Calculated properties

Q: What does DFT-PBEsol give for tetragonal PbTi2SnO6 [P4/mmm] (at 1.5 GPa) (remark: doubtful)?
A: The effective mass of electrons is 0.64 m_e.

Task: estimate the DFT (r2SCAN) result for LiAlTe2 [R3m].
Answer: effective mass of electrons 0.17 m_e

As measured, unstrained In2O3 (cubic, Ia-3) has an electron mass of 0.3 m_e.
Task: estimate the DFT-PBE result for In2O3 [Pbca] (-3% biaxial strain in the (001) plane).
Answer: effective mass of electrons 0.15 m_e

Task: estimate the DFT-PBE result for RbKNb2O6 [P4/mmm].
Answer: effective mass of electrons 0.37 m_e

Task: estimate the DFT (LDA) result for rhombohedral BiIn3O6 [R3] ((0001) in-plane biaxial strain of +1%).
Answer: effective mass of electrons 0.78 m_e

Q: What does DFT-PBEsol give for argutite (GeO2) ((100) in-plane biaxial strain of +1%)?
A: The effective mass of electrons is 0.22 m_e.

Task: estimate the PW91 result for AgHF2 [R-3m].
Answer: effective mass of electrons 0.56 m_e

Task: estimate the DFT (LDA) result for BN [P-6m2] (+3% biaxial strain in the (0001) plane) (remark: doubtful: the k-points may have missed a band edge, or a crossing of bands).
Answer: effective mass of electrons 0.77 m_e